DFT results

crystal & system & method & remark & areal density of contacts from the film's Ti to the electrode's C [per nm²] & shortest length of contacts from the film's Ti to the electrode's C [Å] & mean length of contacts from the film's Ti to the electrode's C [Å] & areal density of contacts from the film's O to the electrode's Ti [per nm²] & shortest length of contacts from the film's O to the electrode's Ti [Å] & mean length of contacts from the film's O to the electrode's Ti [Å] \\
\hline
a shorted capacitor of tetragonal (P4mm) BaTiO3 (001) between TiC(001) electrodes & 16 cation planes thick, ending in TiO2 below and BaO above, rock-salt TiC strained to fit the film, abrupt single-domain model, polarized away from the top interface, at the interface that the polarization points toward & r²SCAN+rVV10 & not checked against measurements; the electrode is strained by up to 8.2% & 6.4 & 2.04 & 2.04 & 12.7 & 2.12 & 2.13 \\